DFT results

We ran DFT-r2SCAN on As substituting for Sb (site 1 of 3) in Ga7P4Sb3 (space group Cm) (1 in 9) and found that its cell parameter a is 7.009 Å, its cell parameter along the b axis is 4.047 Å, its c is 23.31 Å, its average distance from the impurity site to the 4 nearest atoms is 2.427 Å and its change in cell volume per atom is -1.250 %. We ran r²SCAN+rVV10 on substitutional selenium on the platinum site in PtTe (space group R-3m) (1 in 14) and found that its cell parameter a is 3.992 Å, its c is 19.94 Å, its average distance from the impurity site to the 6 nearest atoms is 2.832 Å and its change in cell volume per atom is -0.024 %. When substitutional germanium on the oxygen site in rhombohedral BaO3Ti (space group R3m) (1 in 21) is calculated with DFT-HSE06, the cell parameter a is 5.828 Å, the c is 7.156 Å, the average distance from the impurity site to the 2 nearest atoms is 2.448 Å and the change in cell volume per atom is 7.197 %. When Co2FeMn (space group I-4m2) is calculated with DFT-PBEsol (remark: doubtful), the cell parameter a is 3.465 Å and the c is 6.977 Å. We ran DFT-r2SCAN on substitutional aluminum on the silicon site in Ni6S2Si (space group I4mm) (1 in 4) and found that its cell parameter a is 3.486 Å, its c is 17.76 Å, its average distance from the impurity site to the 12 nearest atoms is 2.491 Å and its change in cell volume per atom is 0.476 %. We ran DFT-r2SCAN on substitutional magnesium on the beryllium site in BeCdSe2 (space group I-42d) (1 in 8) and found that its cell parameter a is 5.766 Å, its c is 11.01 Å, its average distance from the impurity site to the 4 nearest atoms is 2.518 Å and its change in cell volume per atom is 2.776 %. We ran DFT-r2SCAN on HgZn2SSe2 (space group Cm) and found that its cell parameter a is 13.46 Å, its cell parameter along the b axis is 4.023 Å and its c is 5.769 Å. We ran DFT-r2SCAN on As substituting for Sb in Cu3SbS4 (space group Pmn21) (1 in 4) and found that its cell parameter a is 7.508 Å, its cell parameter along the b axis is 6.511 Å, its c is 6.233 Å, its average distance from the impurity site to the 4 nearest atoms is 2.276 Å and its change in cell volume per atom is -1.585 %. We ran DFT-r2SCAN on substitutional niobium on the hafnium site (site 1 of 3) in C2HfTa (space group P3m1) (1 in 9) and found that its cell parameter a is 3.206 Å, its c is 15.73 Å, its average distance from the impurity site to the 6 nearest atoms is 2.270 Å and its change in cell volume per atom is -0.587 %. When L12 Al3Ti (space group Pm-3m) is calculated with DFT-r2SCAN, the cell parameter a is 3.954 Å, the density is 3.461 g/cm³, the mean nearest-neighbour distance is 2.796 Å and the shortest interatomic distance is 2.796 Å. In experiments on Al3Ti (Pm-3m), a = 3.972 Å (metastable L1_2, AuCu3 type, made by splat cooling). In experiments on Al3Ti (I4/mmm), the density is 3.36 g/cm³. When FeCo7 (space group P-6m2) is calculated with DFT-r2SCAN, the cell parameter a is 2.471 Å, the c is 16.36 Å, the density is 8.992 g/cm³, the mean nearest-neighbour distance is 2.451 Å and the shortest interatomic distance is 2.442 Å. We ran DFT-HSE06 on AcLaSe4Tl2 (space group P2/m) and found that its cell parameter a is 7.774 Å, its cell parameter along the b axis is 4.487 Å, its c is 8.123 Å, its density is 6.743 g/cm³, its mean nearest-neighbour distance is 3.135 Å and its cell angle beta (conventional cell) is 108.6 °. When Bi4CdGa4S (space group Cm) is calculated with DFT-PBEsol, the cell parameter a is 7.669 Å, the cell parameter along the b axis is 4.429 Å and the c is 18.05 Å. When substitutional lead on the germanium site in Cu2Sb-type AlGeMn (space group P4/nmm) (1 in 8) is calculated with DFT-r2SCAN, the cell parameter a is 3.908 Å, the c is 6.037 Å, the average distance from the impurity site to the 9 nearest atoms is 2.782 Å and the change in cell volume per atom is 3.595 %. When substitutional silicon on the phosphorus site (site 2 of 5) in AlIn5P5Sb (space group P3m1) (1 in 15) is calculated with DFT-r2SCAN, the cell parameter a is 4.188 Å, the c is 20.78 Å, the average distance from the impurity site to the 4 nearest atoms is 2.521 Å and the change in cell volume per atom is 0.042 %. When Pb substituting for Sn in FrSnTe3 (space group P-1) (1 in 6) is calculated with DFT-r2SCAN, the cell parameter a is 7.741 Å, the cell parameter along the b axis is 8.178 Å, the c is 8.690 Å, the average distance from the impurity site to the 4 nearest atoms is 3.073 Å and the change in cell volume per atom is -0.019 %. When Si substituting for Ge in Ca3PdAl3Ge2 (space group P31m) (1 in 6) is calculated with DFT-r2SCAN, the cell parameter a is 6.938 Å, the c is 4.390 Å, the average distance from the impurity site to the 9 nearest atoms is 2.912 Å and the change in cell volume per atom is -0.273 %. We ran DFT-r2SCAN on TiW2Al5 (space group P4/mmm) and found that its cell parameter a is 3.866 Å and its c is 8.114 Å. When substitutional zinc on the silver site in Ag2BaF8 (space group I422) (1 in 6) is calculated with DFT-HSE06, the cell parameter a is 5.810 Å, the c is 11.96 Å, the average distance from the impurity site to the 4 nearest atoms is 1.817 Å and the change in cell volume per atom is -0.641 %. When an ultrathin sheet of BiSbSeTe2 is calculated with DFT-r2SCAN, the cell parameter a is 4.264 Å and the vertical distance between the top and bottom atoms is 7.147 Å. When substitutional bromine on the tellurium site in AlBiCdTe (space group R3m) (1 in 7) is calculated with DFT-r2SCAN, the cell parameter a is 4.565 Å, the c is 22.60 Å, the average distance from the impurity site to the 4 nearest atoms is 2.937 Å and the change in cell volume per atom is 1.231 %. When substitutional silicon on the germanium site in CoGe2Ni5 (space group Pbam) (1 in 8) is calculated with DFT-r2SCAN, the cell parameter a is 5.000 Å, the cell parameter along the b axis is 10.01 Å, the c is 3.509 Å, the average distance from the impurity site to the 12 nearest atoms is 2.467 Å and the change in cell volume per atom is -0.718 %. We ran DFT-r2SCAN on substitutional magnesium on the indium site in InLaNi (space group P31m) (1 in 9) and found that its cell parameter a is 7.587 Å, its c is 4.032 Å, its average distance from the impurity site to the 12 nearest atoms is 3.169 Å and its change in cell volume per atom is -0.048 %. We ran DFT-r2SCAN on Ga4Pd3Y (space group P4/mmm) and found that its cell parameter a is 4.135 Å and its c is 8.471 Å.